When TaMoPt2 [I4/mmm] is calculated with r2SCAN, the formation enthalpy is -0.54 eV per atom. When La3Cu2Al7 [#166] is calculated with r2SCAN, the formation enthalpy is -0.51 eV per atom. We ran r2SCAN on Sc6InS4 [Cmcm] and found that its formation enthalpy is -1.68 eV per atom. We ran r2SCAN on CaCoRu2B2 [#65] and found that its formation enthalpy is -0.29 eV per atom.